DFT results

Hg2Zn3Se5 (space group No. 8), neutral Se_Hg center (site 2 of 2), 30-atom simulation cell, with respect to the elemental phases by DFT (r2SCAN) → formation energy 1.52 eV
ReSSe (space group No. 119), Br_S center, on 1 of 8 sublattice sites by DFT-PBEsol (remark: doubtful: the moment doesn't fit the electron count, so bands are partly filled on this k-mesh) → net spin moment of the cell 0.889 μB, largest spin moment on one atom 0.226 μB